ωB97M-V/SMD//B3LYP-D4 with no outer waters run on Rh(NH₃)₄(H₂O)₂³⁺ (aq), octahedral, spin multiplicity 1 finished: lowest Rh–N(ammine) Wiberg bond index = 0.41, maximum Wiberg bond index of the Rh-NH3 bonds = 0.51, Rh–O(water) Wiberg bond order = 0.27